First-principles data

Within DFT (r2SCAN), an In atom (bonded to 6 O; to 5 O without the defect; 3.23 Å from the defect) at interstitial H (charge +1; as a hydroxyl; nearest metals Zn at 2.4 Å, Zn at 2.4 Å, In at 2.7 Å, In at 2.8 Å and In at 2.8 Å) in a-In–Ga–Zn–O with cation ratio In:Ga:Zn = 2:1:3 (remark: not checked against measurements; a learned potential made the glass; without the cell's charged background, about 0.2 eV higher per unit of positive charge; with the core hole its sign may differ) is found to have a ΔEB(In 1s, initial state) with respect to the pristine-film In average of -0.08 eV and a defect-induced initial-state shift in the In 1s binding energy of the same atom of -0.01 eV.

A Zr atom (bonded to 4 Cl, and to 2 Si of the surface) of intact adsorbed ZrCl4 on p(2×2) asymmetric-dimer reconstruction of clean Si(100) (at a coverage of 0.85/nm²) was studied in r²SCAN ΔSCF on r²SCAN+rVV10 geometries (remark: not checked against measurements; partly dissociated, with a bond stretched by over 18%; at best metastable, as a reacted form is lower; less sure for a transition metal in a compound), where its initial-state term of ΔEB(Zr 3d5/2) relative to Zr attached to 4 Cl in ZrCl₄ gas equals -0.65 eV.

Within r²SCAN on r²SCAN+rVV10 geometries, a slab model of the tetragonal HfO₂ (101) surface (P42/nmc, free-standing, 5 cation layers) (indexed with a = 3.6 Å, b = 3.6 Å, c = 5.2 Å, 4 × (O → NH) per 45 Å² on each surface) (remark: not checked against measurements; it may have no barrier to the lower form; sensitive to the arrangement of H; only metastable) is found to have an absolute value of the vacuum-level discontinuity across the film of 0.01 eV.

the gas-phase dissociation ZnEt(NHMe) → ZnEt + NHMe was studied in CCSD(T)//ωB97X-D3(BJ) (remark: not checked against measurements), where its bond dissociation energy at 0 K equals 3.35 eV.

the gas-phase dissociation MoCp(NH2)⁻ → Mo(NH2)⁻ + Cp was studied in ωB97M-V//ωB97X-D3(BJ) (remark: not checked against measurements), where its 0 K dissociation energy equals 3.63 eV.

An O atom (bonded to 3 In; 3.73 Å from the defect) at interstitial H (charge -1; as a hydroxyl; nearest metals Zn at 2.1 Å, Zn at 2.3 Å, Ga at 2.3 Å, In at 2.7 Å and In at 3.0 Å) in a-In–Ga–Zn–O with cation ratio In:Ga:Zn = 2:1:1 was studied in HSE06 on r²SCAN geometries (remark: such values missed their lab check; a learned potential made the glass; it may ionize in a larger cell; metals trap two of the electrons, and in HSE06 such forms are almost never as stable as charge +1), where its electric quadrupole coupling constant C_Q of the O-17 nucleus equals 4.38 MHz.

a single gas-phase pair of neutral Na and Au atoms (lowest state found, repulsive part of V(R), classical collision of moving Au with stationary Na, lab-frame projectile energy) was studied in scalar-relativistic r²SCAN (remark: not checked against measurements), where its nuclear stopping cross-section εn at an incident energy of 957 eV equals 678 eV Å², its nuclear stopping cross-section εn at an incident energy of 2870 eV equals 1220 eV Å², its nuclear stopping cross-section εn at an incident energy of 9568 eV equals 2100 eV Å² and its nuclear stopping cross-section εn at an incident energy of 28703 eV equals 3140 eV Å².

Within ωB97M-V/SMD//B3LYP-D4, the breaking of the Si–O bond by aqueous HF in a Si(NHSiH₃)(OSiH₃)(OH)-OSiH₃ cluster representing silicon oxynitride (3 additional explicit H₂O, etchant at 1 mol L⁻¹, associative reaction path) (remark: this method missed its lab check; in ωB97M-V/SMD it lies below a neighboring minimum, so is no barrier from that side) is found to have a Gibbs free energy of the second transition state (H transfer) relative to the separated reactants at 25 °C of 40.9 kJ/mol and a relative Gibbs energy of TS3 (Si-O scission, 25 °C, separated reactants = 0) of 40.0 kJ/mol.

substitutional F at the O site in a-InGaZnO with In:Ga:Zn = 4:1:1 (on O site, pre-defect bond distances 2.07 Å to Ga and 2.18/2.19/2.20 Å to In) was studied in DD-PBE0 (remark: a learned potential made the glass; not checked against measurements; one site in one model), where its ΔE_rxn of O vacancy filling (½F₂ reference, charge +2 → +1, EF = EC, negative when favored) equals -4.51 eV.

Within r²SCAN + Boltzmann transport with a constant relaxation time, YCu₄In (space group F4̄3m, #216) (at the r2SCAN equilibrium geometry) (remark: this method missed its lab check on Hall coefficients for a constant mean free path; its Fermi surface is small, so slight doping could change this greatly) is found to have a 295 K ordinary Hall coeff. (low field, − for electrons, + for holes) of -412 ×10⁻¹⁰ m³/C.

Within CCSD(T)//ωB97X-D3(BJ), the electron-induced loss of a singly charged oxygen cation from gas-phase ReO₂F₂ leaving neutral ReOF₂ and 2 free electrons (remark: not checked against measurements; some of this molecule's thresholds have a large triples correction) is found to have a thermochemical threshold at 0 K of 19.15 eV.

Within rev-vdW-DF2, acetone adsorbed on bare RuAl(110) (molecular adsorbate, areal density 1.00 nm⁻²) (remark: the same calculation in r2SCAN+rVV10 missed its lab check) is found to have an adsorption energy, defined as E(adsorbate/surface) − E(surface) − E(free adsorbate) of -1.36 eV.

Within RPBE on rescaled rev-vdW-DF2 geometries, subsurface interstitial H under the Rh(111) surface (the most weakly bound atom of an adsorbed layer of 10.6 H atoms/nm² (6 per cell), with the others left on the surface, most stable site up to 2.15 Å deep) (remark: the same calculation in rev-vdW-DF2 missed its lab check on pure metals) is found to have an energy relative to adsorbed H of 0.62 eV.

MoO2Cl2 adsorbed on a full inhibitor layer of aniline (bound by aniline → C6H6N* + H*; 4.5 per nm²), less one molecule per cell, on bare C54-TiSi2(001) (1.57 nm² cell) was studied in transition-state theory on rev-vdW-DF2//r²SCAN+rVV10 (remark: not checked against measurements; the slab has a lower form; with estimated vibrations), where its Arrhenius activation energy Ea,des for desorption of the intact molecule, T = 400 °C equals 0.94 eV, its log10 k_des (k_des in s⁻¹) for desorption of the intact molecule at 250 °C equals 10.2 and its log10 k_des (k_des in s⁻¹) for desorption of the intact molecule at 400 °C equals 12.2.

gaseous SnMe3I⁻ (doublet, anion of: iodotrimethyltin) was studied in ωB97X-D3(BJ), where its largest C–Sn–I bond angle equals 159 degrees.

Within ωB97M-V/C-PCM//B3LYP-D4, the aqueous oxidation of the Si-H bond of Si(SiH3)3-H (a cluster model of silicon) by peracetic acid (3 further explicit waters, etchant at 1 mol/L, one-step oxidation) (remark: this method missed its lab check; the change with temperature is unreliable; B3LYP-D4 and ωB97M-V disagree, so the saddle may be misplaced; probably too high, as this functional overestimates saddles with a long O-O bond) is found to have a log10 of the Eyring rate constant per bond (s⁻¹) at 80 °C and 1 M etchant of -10.6.

Within PBE0-D3(BJ)//ωB97X-D3(BJ), the V(OH)₂ + O⁻ channel of DEA to gaseous VO(OH)₂ (remark: not checked against measurements) is found to have a thermochemical threshold at 0 K of 4.36 eV.

Within r²SCAN+rVV10, the etch step (*O)3Si(OH) + HCOOH(g) → (*O)2Si(OCHO)(OH) + *OH (HCOOH breaking the Si-O back bond) on amorphous SiO₂ surface bearing 4.1 OH per square nanometer (Si site, reactant r(Si-O) = 1.59, 1.62, 1.64, 1.65 Å, rupture of the 1.62 Å bond, A_cell = 1.45 nm²) (remark: one patch of a glass that a learned potential made; one site of one small amorphous model; the saddle may be that of another motion; the surface is metastable, as it has a lower form; charges from the smooth valence density) is found to have a net Bader charge on the atoms originating from the gas at the transition state of -0.15 e.

Within a collision-limit estimate on ωB97M(2)//PBE0-D3(BJ), the gas-phase reaction [ScMe3]2 → 2 ScMe3 (remark: not checked against measurements) is found to have a log10 of the upper-bound first-order rate constant (s⁻¹) in the high-pressure limit at 200 °C of -4.0, a log10 of the upper-bound first-order rate constant (s⁻¹) in the high-pressure limit at 300 °C of 0.2 and a log10 of the upper-bound first-order rate constant (s⁻¹) in the high-pressure limit at 400 °C of 3.2.

Within r²SCAN-D4//ωB97X-D3(BJ), the process e⁻ + AlH₂(SH) → AlH₂⁻ + SH (DEA, gas phase) (remark: not checked against measurements) is found to have a thermochemical threshold at 0 K of 3.06 eV.

Within hybrid DFT (HSE06), the point defect Oᵢ in rutile stannic oxide (space group P4₂/mnm, #136) (charge +1, spin 1/2, about C1 symmetry, nucleus: Sn with 6 O at 2.04 to 2.09 Å, 3.41 Å from the atom with the most spin) (remark: the isotropic part lacks core polarization) is found to have an isotropic ¹¹⁹Sn hyperfine coupling constant A_iso of -5.13 MHz and an axial component b of the tin-119 hyperfine tensor (A∥ = A_iso + 2b) of -0.70 MHz.

An In atom (with a share of the trapped electrons; neighbours O at 2.14, 2.23 and 2.45 Å; H at 1.97 Å; nearest metal In at 3.24 Å; 1.52 Å from the defect) at an O vacancy holding one H (charge -1; as H on metal; the missing O was bonded to 3 In; nearest metals In at 1.5 Å, In at 2.1 Å, In at 2.4 Å, Zn at 2.4 Å and In at 3.6 Å) in amorphous In-Zn oxide (In:Zn = 2:1) was studied in HSE06 on r²SCAN geometries (remark: such values missed their lab check, which had only other elements; a learned potential made the glass; it may ionize in a larger cell; metals trap two of the electrons, and in HSE06 such forms are almost never as stable as charge +1; includes a lasting rearrangement of the glass), where its ¹¹⁵In quadrupole coupling C_Q (eQV_zz/h) equals 191 MHz and its asymmetry ηQ of the quadrupole coupling tensor equals 0.55.

the homogeneous gas-phase protolytic reaction between SiHCl₃ and HI producing SiHCl₂I and HCl was studied in ωB97M-V//ωB97X-D3(BJ) (remark: this method missed its lab check on activation energies), where its enthalpy barrier at 298 K with respect to the free reactants on the singlet potential energy surface equals 168.0 kJ/mol.

outward diffusion of N at the Al-terminated θ-CuAl2(001) surface (the most weakly bound atom of an adsorbed layer of 5.5 N atoms/nm² (4 per cell), with the others left on the surface, from its most stable site 2.15 to 4.3 Å deep to that up to 2.15 Å deep) was studied in r²SCAN+rVV10 on rescaled rev-vdW-DF2 geometries (remark: not checked against measurements), where its overall barrier height excluding zero-point energy equals 1.15 eV.

Within DFT (r2SCAN), Ag at the Σ5 (210)[001] symmetric tilt grain boundary in fcc Ir (1.21 solute atoms per nm²) (remark: this method missed its lab check) is found to have a min. E_seg, E(most stable segregation site) − E(most stable site in bulk Ir) of -1.04 eV.

Sr₂Pt₂Cd (space group Immm, #71) (r2SCAN-optimized geometry with lattice parameters a < b < c) was studied in LAK + Boltzmann transport with a constant relaxation time (remark: the same calculation in r2SCAN missed its lab check on Hall coefficients for a constant mean free path; a component's sign depends on the scattering that is assumed), where its ordinary low-field Hall coefficient RH for B ∥ a at 295 K (negative for electrons) equals 0.251 ×10⁻¹⁰ m³/C, its ordinary low-field Hall coefficient RH for B ∥ b at 295 K (negative for electrons) equals -1.35 ×10⁻¹⁰ m³/C, its low-field ordinary RH (295 K, H ∥ c) equals 0.522 ×10⁻¹⁰ m³/C and its directionally averaged low-field Hall coefficient R0 at T = 295 K equals -0.193 ×10⁻¹⁰ m³/C.

Within ωB97M-V//ωB97X-D3(BJ), the gas-phase dissociative ionization e⁻ + AlCl3(py) → AlCl2(py)⁺ + Cl + 2 e⁻ (py: pyridine) (remark: not checked against measurements) is found to have a thermochemical threshold at 0 K of 10.82 eV.

Within ωB97X-D3(BJ), gas-phase SiH₂Cl₂ activation by Ru(CH₂CHCHCH₂)(CO)₂ through oxidative addition to yield RuH(CH₂CHCHCH₂)(SiHCl₂)(CO)₂ is found to have a molar entropy of the transition structure for elementary step 2 of 2 on the singlet PES relative to the separated reactants (298 K, 1 bar) of -182.6 J/(mol K) and a ZPE correction to the TS enthalpy relative to the isolated reactants (singlet surface, step 2 of 2) of 0.2 kJ/mol.

Within r²SCAN+rVV10, HNMe2 adsorbed on Si0.5Ge0.5(100)-(2×1), with one Cl on each dimer atom (molecular adsorbate, areal density 0.82 nm⁻²) (remark: one random arrangement of the alloy; a bond of the surface opens) is found to have a d_min(N_ads-Ge_surf) of 2.06 Å, a maximum change in C–N bond length upon adsorption of 0.038 Å, a maximum change in C–H bond length upon adsorption of -0.013 Å and a maximum change in N–H bond length upon adsorption of 0.011 Å.

Within r²SCAN+rVV10, a (111) superlattice of perovskite SrTiO3 and CaTiO3 (1 and 1 cation planes in turn, stress-free) (remark: not checked against measurements) is found to have an E_form from 0.5 perovskite-type SrTiO₃ and 0.5 perovskite-type CaTiO₃ of 73.2 meV per formula unit.

Within rev-vdW-DF2//r²SCAN+rVV10, SiMeCl3 adsorbed on a free monolayer of MoS2 (molecular adsorbate, areal density 0.72 nm⁻²) (remark: not checked against measurements) is found to have an adsorption energy, defined as E(adsorbate/surface) − E(surface) − E(free adsorbate) of -0.37 eV.

Within B3LYP-D4/C-PCM, the third transition state in the aqueous cleavage of the Ge-Ge bond of Ge(GeH3)2F-GeH3 (a cluster model of germanium) by HF2⁻ (3 further explicit waters, etchant at 1 mol/L, associative path; at this point: H transfer) is found to have a Ge-Ge bond distance (bond to the leaving group) of 4.098 Å and a magnitude of the imaginary wavenumber of 572 1/cm.